First-principles data

| formula | case | method | remark | result |
|---|---|---|---|---|
| Al_Hf–V_O complex at the 180° (100) domain wall in orthorhombic Pca2_1 HfO2 | with the tetragonal pattern reversed and the polar layers in register, charge +1, defect at (0, 0, 0) and (0.25, -0.25, 0.25) of the non-polar parent's cell, 3-fold O site, one defect per 51 Å² of wall, wall moving with oxygen crossing the cation plane | HSE06 on r2SCAN+rVV10 geometries | not checked against measurements | ΔE‡ for motion of the undefected domain wall, same area of wall 0.097 eV |
| α-cristobalite SiO2(101) with 4.9 single silanols per nm² | O atom (in C4H12NO3Si; bonded to C and O) of the adsorbed product of the step O-SiMe2(NMe2)* + O3 → O-SiMe2(NMeCH2-OOOH)* (earlier: SiMe2(NMe2)2 binds at O-H and loses NMe2 as HNMe2), coverage 0.61 per nm² | r2SCAN ΔSCF on r2SCAN+rVV10 geometries | not checked against measurements; the product may have lower forms | oxygen 1s binding energy shift excluding final-state relaxation (measured from O bonded to one neighbouring O in O3 vapour) -0.60 eV |
| Ru segregated at the Σ9 (221)[1-10] symmetric tilt grain boundary in bcc Mo | 1 solute atom per 0.89 nm² | r2SCAN | this method missed its lab check | E_seg,min (from a bulk Mo substitutional site, negative if bound) -1.43 eV |
| single antimony atom adsorbed on a suspended InSe monolayer | - | r2SCAN+rVV10+SOC | such values missed their lab check | double donor level (+2/+1) above Ev -0.41 eV; double donor level (+2/+1) below Ec 2.45 eV; (+2/+1) transition level referenced to vacuum -6.65 eV; donor level (+1/0) above Ev 1.04 eV; donor level (+1/0) below Ec 1.00 eV; (+1/0) transition level referenced to vacuum -5.20 eV |
| gaseous RuCpH(CO)2 | - | PBE0-D3(BJ) | - | molecular dipole 3.47 D; E(HOMO) -6.78 eV; computed frontier orbital energy gap 6.06 eV; ZPE 289.3 kJ mol⁻¹; S° at T = 298 K 401 J/(mol K); strongest IR band position (harmonic) 2074 1/cm |
| (2×1)-reconstructed Si(100) surface with each dimer atom capped by a single F | etch step (*Si)SiF3 + HCl(g) → *SiH + SiClF3(g) (HCl breaking the last Si-Si back bond; once the site has reacted with 2 F2), 1.18 nm² supercell | r2SCAN+rVV10 | - | Δμ⊥ per cell (initial surface → TS, outward positive) -0.10 e Å; Hirshfeld charge on the reacting Cl atom at the transition state -0.09 e; Hirshfeld charge on the reacting H atom at the transition state -0.03 e |
| CuCl2(001) slab | reaction Cu(CH3CN)* + CH3CN(g) → Cu(CH3CN)2* at a top Cu atom (originally bonded to 4 Cl), surface unit cell of 1.67 nm² | rev-vdW-DF2//r2SCAN+rVV10 | not checked against measurements; a lower magnetic state may exist; a state may be metastable; another spin state is close in energy; includes a change of distant moments; its electronic state is in doubt | reaction energy ΔE for taking up the ligand -0.56 eV |
| substitutional Cu at a top-layer Si site of the Si-terminated TaSi2(10-12) surface | - | rev-vdW-DF2 | this method missed its lab check on pure metals; metastable, as a structure with a displaced host atom lies lower | ΔE_sub (Cu from Cu(s), Si to Si(s)) 1.68 eV; E_segr from a like site at 4.2 Å depth to this site (negative if exothermic) 0.40 eV |